compound; space group; system; theory; result
A-site-ordered perovskite YMn3Al4O12; -; neutral yttrium monovacancy, Y-rich; r2SCAN+U; formation energy 13.29 eV
TiMnIrGe; F-43m; (100) surface, terminated by a half-occupied layer of MnIr, with TiGe beneath; r²SCAN; work function 3.80 eV
SrPd3O4; Pm-3n; (110) surface, SrO2-terminated, with Pd beneath and, on the other side, Pd-terminated, with PdO2 beneath; r²SCAN; "mean surface energy 1.72 J/m²; mean tensile surface stress averaged over directions 1.9 N/m"
Hf3NbAl8; R3m; (10-11) surface, ending in Al over Hf, 3 Al, Hf, Al and Nb and, on the other side, ending in Hf over 3 Al and Nb; r²SCAN; "mean surface energy 1.68 J/m²; mean tensile surface stress averaged over directions 2.5 N/m"